Calculated properties

[r2SCAN] Hg4SeTe3 [#121]: enthalpy of formation = -0.21 eV atom⁻¹
[MACE-MPA-0 (machine-learned potential)] Ta2Nb3HfC6 [#156]: enthalpy of formation = -0.68 eV atom⁻¹
[SCAN] K2Mg3PbP4 [#21] (remark: doubtful: it includes the strain energy of another functional's geometry): enthalpy of formation = -0.53 eV atom⁻¹
[r2SCAN+D3(BJ)-ATM] BeMg2ZnTe4 [#111]: enthalpy of formation = -0.73 eV atom⁻¹
[HSE06] CaMgAgAuCd [#20]: enthalpy of formation = -0.38 eV atom⁻¹
[r2SCAN] antiperovskite Mn3HgN [#221] (remark: not the ground state): enthalpy of formation = -0.33 eV atom⁻¹
[HSE06] CsRb2ScP2O8 [P-3m1]: enthalpy of formation = -2.65 eV atom⁻¹
[vdW-DF3-opt2] Rb3LiI8 [Cm]: enthalpy of formation = -1.25 eV atom⁻¹
[MACE-MPA-0 (machine-learned potential)] LaSiGe [#191]: enthalpy of formation = -0.65 eV atom⁻¹
[PBEsol] Pb4MgSe5 [R-3m]: enthalpy of formation = -0.66 eV atom⁻¹
[PET-MAD-S 1.6 (machine-learned potential)] ZnGa4P4S [#160]: enthalpy of formation = -0.61 eV atom⁻¹
[r2SCAN+D3(BJ)] TaPt6Al [P4/mmm]: enthalpy of formation = -0.77 eV atom⁻¹